Computed values

crystal; system; method; remark; electronic energy of the pre-reaction complex with respect to the separated reactants [kJ mol⁻¹]; electronic energy of the adduct intermediate relative to the separated reactants [kJ mol⁻¹]; electronic energy of the second transition state relative to the separated reactants, Ge-O forms, Si-Ge breaks, O-O breaks and H transfer [kJ mol⁻¹]; E_elec(PC) rel. to isolated reactants [kJ mol⁻¹]
the aqueous oxidation of the Si-Ge bond of Si(OH)F2-GeH3 (a cluster model of SiGe) by HO2⁻; 3 further explicit waters, etchant at 1 mol/L, multistep oxidation; ωB97M-V/SMD//B3LYP-D4; this method missed its lab check; -90.7; -109.2; -74.3; -587.6